Within DFT-r2SCAN, Pd4Au3Al (space group C2/m) is found to have a net magnetic moment μ of 0.00 μB per atom.

Within DFT-r2SCAN, TlNi2Se2 (space group I4/mmm) is found to have a net magnetic moment μ of 0.00 μB per atom.

Cs3RaCu4(SO4)8 (space group P1) was studied in r²SCAN+U, where its atomic volume equals 14.6 Å³ per atom.

Sr3Au4Al4 (space group I-43m) was studied in DFT-r2SCAN, where its net magnetic moment μ equals 0.00 μB per atom.

Within r²SCAN+U, BaTb2NiO5 (space group Immm) (remark: 4f moments left out) is found to have a net magnetic moment μ of 0.00 μB per atom.

The (100) surface of Cu2InBSe4 (space group I-4) was studied in r²SCAN+rVV10, where its γ_surf equals 0.77 J/m2.

Within r²SCAN+rVV10, the (11-20) BaGdO3 surface (space group R-3c) is found to have a γ_surf of 0.79 J/m2.

Within PBEsol+U+V, ZnVO3 (space group C2/c) (element: V) is found to have a mean Hubbard parameter U from linear-response calculations of 6.54 eV, an average metal–ligand intersite Hubbard V from linear response of 1.21 eV and a d-projected weight at the valence-band maximum (VBM) within PBEsol+U+V of 23 %.

Within DFT-HSE06, ordered Mg0.5Zn0.5SiAs2 (space group I-4) is found to have a calculated E_g (direct) of 1.81 eV.

Interstitial Cl in La4Pd3Sn (space group Pmm2) was studied in DFT-r2SCAN, where its binding energy E_b of one inserted Cl atom equals 2.36 eV, its effective volume of one added chlorine atom equals 22.5 Å^3 and its ΔM_tot of the cell on adding one Cl atom equals 0.00 μB.

Within DFT-r2SCAN, Na2Zn3SnAs4 (space group Cm) is found to have a volumetric mass density of 4.87 g cm⁻³, a signed distance to the hull of all other phases (positive above) of 19 meV/atom and a cohesive energy of 2.54 eV/atom.

A neutral S monovacancy in Cu2HgSiSe3S (space group Cm) (S-rich) was studied in DFT-HSE06, where its E_f equals 2.26 eV.

the (100) RuAsTe surface (space group P21/c) was studied in r²SCAN+rVV10, where its ionization energy equals 5.24 eV.

Within DFT-r2SCAN, NdFe12B6 (space group R-3m) (remark: 4f moments left out) is found to have a net magnetic moment μ of 1.36 μB per atom. In the lab, it shows a saturation moment per atom of 1.04 μB (SrNi12B6 type, metastable hexagonal phase).

BaW2TeO9 (space group P21) was studied in DFT-r2SCAN, where its volumetric mass density equals 7.02 g cm⁻³, its signed distance to the hull of all other phases (positive above) equals 8 meV/atom and its cohesive energy equals 5.81 eV/atom.

Within DFT-r2SCAN, the (101) Ba2InBi3 surface (space group Pnma) is found to have a vacuum work function of 3.23 eV.

InAl2P3 (space group Cc) was studied in DFT-r2SCAN, where its atomic volume equals 22.1 Å³ per atom.

Within DFT-r2SCAN, Co5Ir4 (space group I4/mmm) is found to have a largest atomic magnetic moment of 1.95 μB, a saturation magnetization of 1.04 T, an abs(P(E_F)) of 30 % and a lowest energy among non-FM spin configurations, referenced to FM of 9 meV per magnetic atom.

CaV3O8 (space group C2/m) was studied in DFT-HSE06, where its E_form equals -2.65 eV/atom.

Within DFT-HSE06, In2Ti2O7 (space group Fd-3m) is found to have a calculated bandgap energy of 2.03 eV.

Within DFT-r2SCAN, Y2PbO (space group P4/nmm) is found to have a net magnetic moment μ of 0.00 μB per atom.

Within r²SCAN+DMFT at 600 K with a fixed double counting, paramagnetic, ScCoSn (space group Pnma) (double counting: fixed, kelvin: 600) is found to have an E_g (DMFT, paramagnetic) of 0.0 eV and a DMFT mass enhancement of 1.42.

Within r²SCAN+rVV10, Ca2Pd3Al (space group R-3m) is found to have an atomic volume of 18.6 Å³ per atom.

ScIrAl5 (space group P4/mmm) was studied in DFT-r2SCAN, where its volumetric mass density equals 5.19 g cm⁻³, its signed distance to the hull of all other phases (positive above) equals 7 meV/atom, its cohesive energy equals 4.85 eV/atom and its D(E_F) equals 0.27 per eV per atom.

the (101) BiSc2O2 surface (space group I4/mmm) was studied in DFT-r2SCAN, where its vacuum work function equals 4.05 eV.

Within the study of a defect (r²SCAN, against HSE06's band edges), substitutional Sb on the Se site in ordered BeTe0.75Se0.25 (space group P-4m2) is found to have a defect formation energy at mid-gap under the most favorable growth conditions of 0.46 eV.

Within the study of a defect (r²SCAN, along one configuration coordinate), Mn on Si's site in β-Si3N4 (space group P63/m) is found to have a full width at half maximum of the defect emission at 300 K of 0.65 eV and a defect Huang-Rhys factor S of 7.2.

InGaTe3 (space group Cc) was studied in HSE06+D3, where its calculated bandgap energy equals 1.30 eV.

Fe11Si5 (space group Pm-3m) was studied in DFT-r2SCAN, where its volumetric mass density equals 7.40 g cm⁻³, its signed distance to the hull of all other phases (positive above) equals 64 meV/atom, its cohesive energy equals 4.83 eV/atom and its D(E_F) equals 0.53 per eV per atom.

Within DFT-r2SCAN, BaIn6 (space group P4/nbm) (remark: +0.58 eV and +1.02 eV on other faces) is found to have a hydrogen adsorption energy minus oxygen adsorption energy with the r2SCAN meta-GGA functional of 0.58 eV.

Ca2PdGa3 (space group Cm) was studied in DFT-r2SCAN, where its E_form equals -0.69 eV/atom.

the (311) L21 Ru2VGa surface was studied in DFT-r2SCAN, where its γ_surf equals 3.06 J/m2.